Calculated properties

Crystal & Symmetry & Functional & Result \\
\hline
Ca4AgInN2 & Amm2 & DFT (r2SCAN) & second-order elastic constant C$_{11}$ 108 GPa; second-order elastic constant C$_{12}$ 24.9 GPa; second-order elastic constant C$_{13}$ 32.5 GPa; second-order elastic constant C$_{22}$ 108 GPa; second-order elastic constant C$_{23}$ 26.0 GPa; second-order elastic constant C$_{33}$ 67.3 GPa \\
Ba3MgW2O9 & C2 & r2SCAN+U & principal component of the electric field gradient at the magnesium site -0.156 ×10²¹ V/m²; η of the EFG at Mg 0.61; Mg NQCC (absolute value) 0.749 MHz; Mg NQR frequency ν$_{NQR}$ (highest line) 0.211 MHz; principal component of the electric field gradient at the tungsten site -7.67 ×10²¹ V/m²; η of the EFG at W 0.49 \\
RbKFeBr$_{4}$ & P$\bar{1}$ & r2SCAN+U+rVV10 & net magnetic moment μ 0.00 μ_B/atom \\
K2AcReN4 & I-4 & hybrid DFT (HSE06) & theoretical smallest valence-to-conduction band separation at the same k-point 2.85 eV; theoretical SOC-corrected band gap 2.68 eV; theoretical smallest direct gap including spin–orbit coupling (SOC) 2.68 eV \\
orthorhombic DyPdAl & - & DFT (r2SCAN) & modulus of rigidity 35.3 GPa; Young's modulus E 95.2 GPa; ν 0.35; mass density 8.35 g/cc; modulus of hydrostatic compression 105 GPa; universal anisotropy factor A$_{U}$ 0.65 \\
C$_{11}$H$_{9}$F$_{3}$N$_{4}$O$_{7}$S & P$\bar{1}$ & r2SCAN+rVV10 & formation energy -0.42 eV per atom \\
YCuC & C2/m & DFT (r2SCAN) & density of states at the Fermi level 0.40 per eV per atom \\
Ba$_{3}$Sc$_{2}$(PO$_{4}$)$_{4}$ & P2$_{1}$/c & DFT (r2SCAN) & hole mass 11° off the c-axis 7.5 m0; b-axis hole mass m$_{h}$,b 11 m0; effective hole mass along a direction tilted 11° from the normal to the b–c plane 31 m0 \\
K$_{3}$Cu$_{3}$Nb$_{2}$Se$_{8}$ & C2/c & r2SCAN+rVV10 & formation energy -0.96 eV per atom \\
Ce$_{3}$Pt$_{5}$Si & Imma & DFT (r2SCAN) & d$_{NN}$(Pt–Si) 2.46 Å; d$_{NN}$(Ce–Pt) 2.92 Å \\
RuCuP & Pmn2$_{1}$ & DFT (r2SCAN) & intensity reflection coefficient at 450 nm 45 %; intensity reflection coefficient at 550 nm 51 %; intensity reflection coefficient at 633 nm 51 %; intensity reflection coefficient at 650 nm 51 % \\
SrU$_{2}$S$_{5}$ & P2$_{1}$/c & DFT (r2SCAN) & total spin magnetic moment with spin-orbit coupling 3.78 μB per formula unit \\
TcHBrCl$_{6}$ & P1 & r2SCAN+rVV10 & AFM–PM transition temperature T$_{N}$ 31 K; MFA critical temperature T$_{c}$ 52 K; paramagnetic Curie–Weiss temperature -62 K; magnon bandwidth 9.8 meV; maximum magnon velocity v$_{max}$ 7.6 km s⁻¹; lowest magnon velocity 1.5 km s⁻¹ \\
HgCrIrO$_{6}$ & C2 & DFT (r2SCAN) & average Hg Bader charge 1.25 e; average Cr Bader charge 2.06 e; average Ir Bader charge 2.21 e; average O Bader charge -0.92 e \\
KCl$_{2}$ & C2/m & r2SCAN+rVV10 shifted to the HSE06 gap & theoretical offset of the absorption onset above the band gap 0.00 eV; photon energy at which the direct absorption coefficient reaches 10 μm⁻¹ 3.74 eV; optical absorption coefficient for vertical transitions at a wavelength of 589 nm 0.00 per μm; photovoltaic efficiency limit of a 0.5 μm film from direct optical transitions 0.5 % \\
AgAu$_{8}$Ge$_{2}$ & C2/m & DFT (r2SCAN) & ρλ along the worst axis 18.3 ×10⁻¹⁶ Ω m² \\
Y2WCoSi2C & Cm & DFT (r2SCAN) & principal component of the electric field gradient at the tungsten site -24.2 ×10²¹ V/m²; η of the EFG at W 0.90; principal component of the electric field gradient at the cobalt site -2.51 ×10²¹ V/m²; η of the EFG at Co 0.88; Co NQCC (absolute value) 25.5 MHz; Co NQR frequency ν$_{NQR}$ (highest line) 5.00 MHz \\
SrBiGaO$_{4}$ & Cmcm & DFT (r2SCAN) & formation energy -2.05 eV per atom \\
Sr2Pd4Zn3In & P-4m2 & DFT (r2SCAN) & absorptive part of the interband relative permittivity at 0.5 eV 92; absorptive part of the interband relative permittivity at 0.75 eV 58; absorptive part of the interband relative permittivity at 1 eV 39; absorptive part of the interband relative permittivity at 1.25 eV 24; absorptive part of the interband relative permittivity at 1.5 eV 17; absorptive part of the interband relative permittivity at 2 eV 11 \\
Na3BiSc2Se6 & C2/m & hybrid DFT (HSE06) & theoretical band gap 2.80 eV \\
LaRh$_{3}$Ge$_{2}$ & P6/mmm & DFT (r2SCAN) & principal component of the electric field gradient at the germanium site -8.56 ×10²¹ V/m²; η of the EFG at Ge 0.00; Ge NQCC (absolute value) 40.6 MHz; Ge NQR frequency ν$_{NQR}$ (highest line) 6.76 MHz \\
Hf$_{2}$RuSi$_{2}$ & Immm & DFT (r2SCAN) & Re(ε) at 633 nm -1.9; imaginary part of the dielectric function at 633 nm 19 \\
Mg2SiSe4 & I-42m & r2SCAN+rVV10 & theoretical band gap 3.25 eV \\
Sc4MnAg3 & P4/mmm & DFT (r2SCAN) & mean atomic volume 19.8 Å^3/atom \\
AgNbSe2 & P63/mmc & DFT (r2SCAN) & volume-normalized absorption cross section of a small nanosphere in water (400–700 nm) 9.4 μm²/μm³; volume-normalized absorption cross section of a small nanosphere in water (700–1350 nm) 4.7 μm²/μm³ \\
KVBrCl$_{4}$ & C2/m & r2SCAN+U+rVV10 & VB effective density of states at 300 K 2.2e+20 cm^-3; energy separation to the next valence band of the same spin 0.04 eV; energy separation between the spin-up and spin-down valence-band maxima 0.41 eV \\
Cs2Ag2MgBr6 & R-3m & r2SCAN+rVV10 & average atomic basin volume of cesium from Bader analysis 40.5 Å³; average atomic basin volume of silver from Bader analysis 22.8 Å³; average atomic basin volume of magnesium from Bader analysis 5.9 Å³; average atomic basin volume of bromine from Bader analysis 38.5 Å³ \\
ScSnTaO6 & P42nm & r2SCAN + spin-orbit coupling & valence-band spin splitting 0.00 meV; CB spin splitting 0.00 meV \\
BaMnGaF$_{7}$ & C2/c & r2SCAN+U & bulk modulus B$_{0}$ 71 GPa \\
CrMn$_{2}$SnN & P4/mmm & DFT (r2SCAN) & bare Drude plasma energy 3.17 eV; minimum Drude plasma frequency over polarization directions 1.69 eV; lowest-energy plasmon 14.81 eV; percentage of solar radiation absorbed by an opaque slab 45 %; luminous transmittance of a 10 nm thick film 25 %; spectral width of the hyperbolic regime 0.03 eV \\
Hf$_{2}$Pd$_{3}$Pt$_{3}$ & Pmmm & DFT (r2SCAN) & density of states at the Fermi energy including spin-orbit interaction 0.09 per eV per atom \\
Hf$_{2}$PdH$_{2}$ & I4/mmm & DFT (r2SCAN) & principal component of the electric field gradient at the palladium site -5.51 ×10²¹ V/m²; η of the EFG at Pd 0.00; Pd NQCC (absolute value) 87.9 MHz; Pd NQR frequency ν$_{NQR}$ (highest line) 26.4 MHz; principal component of the electric field gradient at the hydrogen site 0.06 ×10²¹ V/m²; η of the EFG at H 0.00 \\